Computed values

- Cd3In2Se6 (#146): r²SCAN+rVV10 shear modulus 14 GPa, Young's modulus 37 GPa
- Li2MgAl5(100) slab (#139): DFT (r2SCAN) surface energy 0.85 J/m²